Simulation summary

- diamond cubic Si, Au substitutional adjacent to a Sn substitutional, total magnetic moment 2 μB for q = +1 and 1 μB for q = 0: HSE06 (remark: the spin is unsure; such barriers missed their lab check, and real ones can be far lower) Marcus electron-capture barrier, q = +1 0.77 eV, Marcus-theory energy barrier to hole capture, initial charge 0 0.05 eV
- zinc-blende GaAs, Zn incorporated on the Ga sublattice adjacent to a missing Ga atom, total magnetic moment 1 μB for q = -1 and 0 μB for q = -2: HISS (remark: the same atoms are lower as another defect; the spin is unsure; the pair isn't bound at some charges; such barriers missed their lab check, and real ones can be far lower) Marcus electron-capture barrier, q = -1 0.45 eV, Marcus-theory energy barrier to hole capture, initial charge -2 0.13 eV
- α-Al₂O₃ (space group R3̄c), N incorporated on the O sublattice, total magnetic moment 1 μB for q = +4 and 0 μB for q = +3: r2SCAN (remark: it has rearranged away from the named sites; the same atoms are lower as another defect; an unsure charge correction; one charge would lose its carrier to a band; from an extrapolated curve; such barriers missed their lab check, and real ones can be far lower) Marcus-theory energy barrier to hole capture, initial charge +3 0.74 eV
- m-HfO₂, hafnium–oxygen divacancy, at the O site with 3 Hf neighbors (average distance 2.08 Å), spin moment 1 μB in the -1 charge state and 0 μB in the -2 charge state: HSE06 (remark: one charge is never the lowest (negative U); the carrier changes its orbital on the way; the host also self-traps holes; such barriers missed their lab check, and real ones can be far lower) Marcus-theory energy barrier to hole capture, initial charge -2 0.00 eV
- rutile TiO2 (space group P42/mnm), Tc on Ti's site, net spin 1 μB at charge +2 and 2 μB at charge +1: DD-r²SCAN (remark: depends on the cell's size; such barriers missed their lab check, and real ones can be far lower) Marcus electron-capture barrier, q = +2 0.41 eV
- monoclinic ZrO₂, As incorporated on the O sublattice, on O bonded to 4 Zr at 2.21 Å on average, magnetization 0 μB per cell at charge +5 and 1 μB per cell at charge +4, not the lowest-energy form at charge +5: r2SCAN (remark: it has rearranged away from the named sites; one charge is never the lowest (negative U); an unsure charge correction; the carrier changes its orbital on the way; such barriers missed their lab check, and real ones can be far lower) Marcus electron-capture barrier, q = +5 0.21 eV
- α-quartz SiO2 (space group P3221), F on O's site next to a vacancy of O, net spin 0 μB at charge +3 and 1 μB at charge +2, in a metastable form at charge +2: DD-r²SCAN (remark: one charge is never the lowest (negative U); the pair isn't bound at some charges; an unsure charge correction; one vibration describes it poorly; the carrier changes its orbital on the way; from an extrapolated curve; such barriers missed their lab check, and real ones can be far lower) Marcus electron-capture barrier, q = +3 0.41 eV
- β-Ga₂O₃, missing Ga atom adjacent to interstitial H, on Ga bonded to 4 O at 1.84 Å on average, magnetization 1 μB per cell at charge -1 and 0 μB per cell at charge -2, not the lowest-energy form at charge -1: r2SCAN (remark: from an extrapolated curve; such barriers missed their lab check, and real ones can be far lower) Marcus electron-capture barrier, q = -1 0.61 eV